Simulation summary

(010) 180° domain wall in orthorhombic Pca21 Zr0.806Ti0.194O2, tetragonal component conserved, polar layers matched across the boundary, one sample of random alloy disorder on 216 sites by HSE06 on r2SCAN+rVV10 geometries (remark: not checked against measurements; the walls aren't all flat) -> wall energy 41 mJ/m²
180° wall between polar domains on the (11-20) plane of wurtzite AgI, inversion domain boundary running along the armchair direction by DFT-PBEsol (remark: not checked against measurements; the functionals may have ended in unlike forms of the wall) -> wall energy 28.1 mJ/m²
(010) 180° domain wall in orthorhombic Pca21 Hf0.375Zr0.625O2, opposite tetragonal pattern on the two sides, polar layers in registry, local Pbca structure, one random alloy configuration, 168-site supercell by PBEsol on r2SCAN+rVV10 geometries (remark: not checked against measurements) -> wall energy -22 mJ/m²
(100) 180° domain wall in orthorhombic Pca21 Zr0.75Hf0.25O2, with the tetragonal pattern reversed and the polar layers in register, cations ordered with one Hf in each 12-atom cell by r2SCAN+rVV10 (remark: not checked against measurements; the functionals may have ended in unlike forms of the wall) -> wall energy 233.8 mJ/m²